DFT results

HSE06 hybrid DFT run on Ni₂La₂Ca (No. 65), (100) slab, t_film = 8.3 Å (remark: doubtful: it includes the strain energy of another functional's geometry) finished: surface energy = 0.7 J/m2